Computed values

r²SCAN+rVV10 run on NaN3 (C2/m) finished: volume = 13 Å³/atom
r2SCAN meta-GGA run on Zr4Al3C6 (P-6m2) finished: volume = 12 Å³/atom
r2SCAN meta-GGA run on SrAlB3O7 (Cmme) finished: volume = 9 Å³/atom
r²SCAN+rVV10 run on KCoS2 (R-3m) finished: volume = 18 Å³/atom